Calculated properties

[rMS-RPBEl] SnPb3C2Ge2 in #25, (001) plane strained biaxially by -0.8%: density of states within about 0.2 eV of the Fermi energy = 0.267 states/eV per atom
[WC] Hf2V3Cu in #166, using the Hf2V3Pt cell parameters: density of states within about 0.2 eV of the Fermi energy = 1.148 states/eV per atom
[rev-vdW-DF2] WPt3Zn2 in #123: density of states within about 0.2 eV of the Fermi energy = 0.410 states/eV per atom
[LDA] TiIr in #65, (001) plane strained biaxially by -0.75%: density of states within about 0.2 eV of the Fermi energy = 0.793 states/eV per atom, Fermi velocity averaged over the Fermi surface = 3.671 10⁵ m/s
[PBEsol+D3(BJ)] InB3Sb2As2 in Amm2, -1.5% biaxial strain in the (001) plane: density of states within about 0.2 eV of the Fermi energy = 0.191 states/eV per atom
[WC] B1 beryllium telluride: density of states within about 0.2 eV of the Fermi energy = 0.318 states/eV per atom, Fermi velocity averaged over the Fermi surface = 6.772 10⁵ m/s
[HSE06] Cu3AuZn4 in #123: density of states within about 0.2 eV of the Fermi energy = 0.211 states/eV per atom
[r²SCAN+D3(BJ)+SOC] hexagonal hafnium diboride, (10-10) plane strained biaxially by +1.5%: density of states within about 0.2 eV of the Fermi energy = 0.092 states/eV per atom, ΔE vs. the undeformed cell = 8.596 meV/atom, average of the two in-plane principal stresses (tension taken as positive) = 9.147 GPa
[r2SCAN] Sr2PdSn3 in #8: density of states within about 0.2 eV of the Fermi energy = 0.309 states/eV per atom, Drude ħω_p (rms average over x, y and z) = 2.648 eV, ⟨ρλ⟩ (orientational average) = 38.77 10⁻¹⁶ Ω m²
[PBEsol+SOC] TaMoCN in #160, using the TaNbCN cell parameters: density of states within about 0.2 eV of the Fermi energy = 0.381 states/eV per atom, Fermi velocity averaged over the Fermi surface = 5.285 10⁵ m/s
[r²SCAN+D3(BJ)-ATM] Hf2NbSe2Te4 in #156, +1.5% uniaxial strain parallel to [11-20]: density of states within about 0.2 eV of the Fermi energy = 0.368 states/eV per atom, ΔE vs. the undeformed cell = 1.521 meV/atom, axial stress under uniaxial loading (tensile positive) = 1.250 GPa
[r²SCAN+rVV10] BaSrPt2Ga2Sn4 in #38: density of states within about 0.2 eV of the Fermi energy = 0.309 states/eV per atom
[PBEsol] La2ScAg in #99: density of states within about 0.2 eV of the Fermi energy = 1.409 states/eV per atom, Fermi velocity averaged over the Fermi surface = 2.623 10⁵ m/s, VRH shear modulus G = 21.67 GPa, VRH-averaged elastic modulus E = 54.38 GPa, second-order elastic constant C11 = 65.05 GPa, second-order elastic constant C12 = 25.18 GPa
[HSE06] D022 VPt3 in #139, +1.5% uniaxial strain parallel to [110]: density of states within about 0.2 eV of the Fermi energy = 0.594 states/eV per atom, degree of spin polarisation around E_F = 55.71 %, largest single-site spin moment (m_max) = 1.926 μ_B, ΔE vs. the undeformed cell = 3.067 meV/atom, axial stress under uniaxial loading (tensile positive) = 4.224 GPa [experimental value: unstrained VPt3 (phase not stated): ordered moment 1 μB (for V, 1.7 K, atomically ordered)]
[r²SCAN+SOC] Nb5Mo3 in Pmm2: density of states within about 0.2 eV of the Fermi energy = 0.750 states/eV per atom
[PBEsol] TaGe2 (tantalum digermanide) in #139, using the MoGe2 cell parameters: density of states within about 0.2 eV of the Fermi energy = 0.256 states/eV per atom, Fermi velocity averaged over the Fermi surface = 8.172 10⁵ m/s, Drude ħω_p (rms average over x, y and z) = 5.882 eV, in-plane Drude plasma frequency = 6.303 eV, Drude ħω_p (c-axis component) = 4.932 eV, ⟨ρλ⟩ (orientational average) = 13.22 10⁻¹⁶ Ω m²
[LDA] VPd2Pt in P4/mmm, -2.4% biaxial strain in the (100) plane: density of states within about 0.2 eV of the Fermi energy = 1.035 states/eV per atom, Fermi velocity averaged over the Fermi surface = 2.444 10⁵ m/s, degree of spin polarisation around E_F = 83.76 %, largest single-site spin moment (m_max) = 1.154 μ_B, ΔE vs. the undeformed cell = 18.23 meV/atom, average of the two in-plane principal stresses (tension taken as positive) = -8.999 GPa
[r2SCAN] Si2GeSn in #156, at a pressure of 0.5 GPa: density of states within about 0.2 eV of the Fermi energy = 0.076 states/eV per atom
[PBEsol] Cd3N2 (cadmium nitride) in #164: density of states within about 0.2 eV of the Fermi energy = 0.099 states/eV per atom
[PBEsol] Mo2NbIr in #131: density of states within about 0.2 eV of the Fermi energy = 1.194 states/eV per atom, VRH shear modulus G = 115.1 GPa, VRH-averaged elastic modulus E = 303.8 GPa, second-order elastic constant C11 = 519.9 GPa, second-order elastic constant C12 = 171.8 GPa, second-order elastic constant C13 = 164.2 GPa
[HSE12] YNiGe2 in #166: density of states within about 0.2 eV of the Fermi energy = 0.220 states/eV per atom, Fermi velocity averaged over the Fermi surface = 8.164 10⁵ m/s
[AM05] Ir2Rh2Cu in #8: density of states within about 0.2 eV of the Fermi energy = 1.003 states/eV per atom
[PBEsol] rock-salt InAs in Fm-3m, +2% biaxial strain in the (001) plane, other dimensions held: density of states within about 0.2 eV of the Fermi energy = 0.597 states/eV per atom, Fermi velocity averaged over the Fermi surface = 8.171 10⁵ m/s, ΔE vs. the undeformed cell = 9.795 meV/atom, average of the two in-plane principal stresses (tension taken as positive) = 3.197 GPa
[HSE06] CaScTeSe in #160, using the CaYTeSe cell parameters: density of states within about 0.2 eV of the Fermi energy = 0.485 states/eV per atom, Fermi velocity averaged over the Fermi surface = 4.577 10⁵ m/s